Simulation summary

ordered Zn₀.₂Cd₀.₈S₀.₈Se₀.₂ in P1, -1% uniaxial deformation along [010] | PBEsol | volume 24.1 Å³/atom
NaTlO in Pmmn | HSE06 (remark: doubtful: it relaxed to a cell whose proportions differ from the given one's by over 8%) | volume 21.0 Å³/atom